DFT results

bare Mo(110) versus hydroxylated monoclinic HfO2(-111), with 2.3 terminal OH and 2.3 bridging OH per nm², initial uptake of Mo(CO)6 with no inhibitor, precursor pressure at the surface 10 Pa by transition-state theory on optB88-vdW//r²SCAN+rVV10 (no better than guessing on published processes) (remark: r2SCAN+rVV10 missed its lab check on sticking probabilities; first steps on ideal surfaces, not a film's selectivity; the limits are for a further step that takes 1 s or no time; this approach missed its lab check on selectivity; uptake on Mo(110) may be too high) => lower limit of log10 of the uptake rate on Mo(110) over that on crystalline HfO2 (150 °C) 3.4, lower limit of log10 of the uptake rate on Mo(110) over that on crystalline HfO2 (250 °C) 3.9, lower limit of log10 of the uptake rate on Mo(110) over that on crystalline HfO2 (350 °C) 4.2, upper limit of log10 of the uptake rate on Mo(110) over that on crystalline HfO2 (150 °C) 9.4, upper limit of log10 of the uptake rate on Mo(110) over that on crystalline HfO2 (250 °C) 8.9, upper limit of log10 of the uptake rate on Mo(110) over that on crystalline HfO2 (350 °C) 8.1